DFT results

Calculations on SrAu4Al8Si in P4mm with r²SCAN yield a width of the hyperbolic region of 0.00 eV and a mean ε2 over 800–2500 nm (interband only, no Drude term) of 39.
Calculations on rhombohedral RbUCl6 in No. 166 with HSE yield a maximum absolute site-projected moment within U spheres of 1.06 μB.